DFT results

rVV10 predicts that antimony on the tellurium site (Sb_{Te}) (site 1 of 2) in ordered WSSe₀.₅Te₀.₅ in P3m1, No. 156 (1 in 8) (remark: doubtful) has a substitution energy of 0.6 eV.
HISS predicts that cadmium on the palladium site (Cd_{Pd}) in Y₄Pd₂Ag intermetallic in R3̄m, No. 166 (1 in 8) has a density of states within about 0.4 eV of the Fermi level of 0.591 states/eV per atom.
r2SCAN meta-GGA predicts that bromine on the tellurium site (Br_{Te}) in lanthanum bismuth telluride La₂BiTe in R3̄m, No. 166 (1 in 7) has a lattice constant a of 4.647 Å, a lattice constant c of 22.70 Å, a mean distance from the doped site to its 6 nearest neighbours of 3.335 Å and a change in volume per atom of -0.713 %.
DFT (PBEsol) gives the (100) surface plane of strontium gold phosphide SrAuP in Immm, No. 71 (4.3 Å film) a surface energy of 0.9 J/m2.
WC predicts that the (100) surface of Ce2Pd2Pb in P4/mbm (3.9 Å film) has a density of states within about 0.2 eV of the Fermi level of 5.109 states/eV per atom.
HSE06 hybrid DFT predicts that WCo₂Ni intermetallic in I4/mmm, No. 139 has a volume of 11 Å³/atom.
HSE06+D3 gives ordered In₀.₇₅Al₀.₁₂₅Ga₀.₁₂₅Se₀.₇₅S₀.₂₅ in P1, No. 1 a mean distance from Al to its 4 nearest neighbours of 2.503 Å.
HSE06 hybrid DFT gives the (010) surface plane of strontium yttrium copper sulfide SrYCuS₃ in P2₁/m, No. 11 (3.9 Å film) a calculated smallest direct gap of 3.043 eV.
HSE06+D3(BJ) gives bismuth on the niobium site (Bi_{Nb}) in 1T-NbTe₂ (11.1% Bi) (remark: doubtful: the cells may differ in a second way, such as a distortion that only some of them made, so their differences needn't come from the stated change) a density of states within about 0.4 eV of the Fermi level of 0.364 states/eV per atom.
HSE06 hybrid DFT predicts that the (101̄0) surface plane of Ni₂AgIn intermetallic in P3̄m1, No. 164 (10.2 Å film) has a calculated band gap of 0.0 eV.
HSE06 hybrid DFT gives neutral antisite phosphorus on the arsenic sublattice (P_{As}) (site 2 of 3) in ordered Ga₀.₂Al₀.₈P₀.₄As₀.₆ in R3m, No. 160 (70-atom cell) a calculated widest gap near the Fermi level of 1.895 eV and a calculated gap between filled and empty levels of 1.895 eV.
r2SCAN meta-GGA predicts that Rh substituting for Si in MgCu2SiSe4 in Pmn21 (1 in 4) has a lattice constant a of 7.958 Å, a lattice constant b of 6.752 Å, a lattice constant c of 6.556 Å, a mean distance from the doped site to its 4 nearest neighbours of 2.392 Å and a change in volume per atom of 0.237 %.
r²SCAN50 gives ordered Rb₂Zr₀.₅Ti₀.₅Sb₂ in I222, No. 23 (remark: doubtful: it includes the strain energy of another functional's geometry) an energy of mixing from Rb2TiSb2 and Rb2ZrSb2 in the Ibam structure of 3.940 meV/atom.
HSE06 hybrid DFT predicts that the (110) surface plane of RbSb₂Se₄ in P1̄, No. 2 (10.6 Å film) has an ionization energy of 5.1 eV.
mBEEF predicts that the (010) surface plane of Sc₅HfZn₆ intermetallic in Cmmm, No. 65 (14.0 Å film) has a density of states within about 0.2 eV of the Fermi level of 1.036 states/eV per atom.
MS-PBEl gives antimony on the boron site (Sb_{B}) in low-pressure Mg₃BN₃ (1 in 6) (remark: doubtful: it includes the strain energy of another functional's geometry) a substitution energy of 4.9 eV.